At the r2SCAN+rVV10 level, a neutral Ag vacancy in AgSbTe (Pnma) (Ag-rich) shows a defect formation energy of 0.1 eV.
According to the study of a defect in HSE06 (with r2SCAN+rVV10's lattice and size correction), Si on Bi's site in skippenite (Bi2TeSe2) (R-3m) has a donor ionisation energy E_C − E_D calculated with HSE06 of 0.23 eV, a defect acceptor charge transition level (CTL) relative to E_V from the HSE06 hybrid functional of 0.93 eV and a HSE06 ionization energy of the deepest defect level, measured from the nearer band edge of 0.23 eV.
According to DFT (r2SCAN), monoclinic GaIrO4 (P2_1/c) has an incompressibility of 236 GPa.
At the HSE06 without dispersion (on r2SCAN+rVV10's structures) level, orthorhombic ZrGeTe4 (Cmc2_1) (scheme: MBD-FI, parts: layers) shows a HSE06 exfoliation energy without dispersion correction of 1.2 meV/Å^2.
At the DFT (r2SCAN) level, the (211) face of tetragonal Nb3Sb2Te5 (P4_2/mnm) shows a γ_surf of 0.8 J/m².
At the r2SCAN, over all directions level, K2AsP2 (Fmmm) shows an electron effective mass of 1.05 m_e.
According to DFT (r2SCAN), hexagonal CaMoN2 (P6_3/mmc) (spin-restricted) has an incompressibility of 235 GPa.
At the r2SCAN+rVV10 level, tetragonal Sc2BC2 (I4/mmm) shows a modulus of rigidity (G) of 79 GPa and a Young's modulus (Y) of 202 GPa.
At the DFT (r2SCAN) level, orthorhombic Ti2Mo4Si5 (Ibam) shows a crystallographic density D_x of 6.48 g/cm³, a decomposition energy (negative if stable) of 4 meV per atom, a cohesive energy per atom of 5.59 eV atom⁻¹ and an electronic density of states at the Fermi level N(E_F) of 0.56 per eV per atom.
At the r2SCANh level, orthorhombic YBi2TaO7 (Imma) shows a calculated smallest valence-to-conduction band separation at the same k-point of 3.47 eV, a calculated energy gap including spin-orbit interaction of 2.71 eV, a crystallographic density D_x of 8.49 g/cm³ and a decomposition energy (negative if stable) of 85 meV per atom.
At the r2SCAN+rVV10 level, tetragonal YPS4 (I4_1/acd) shows a net magnetization of 0.0 μB per atom.
According to r2SCAN+rVV10, olivine-type Er2ZnS4 has an E_form of -2.0 eV atom⁻¹.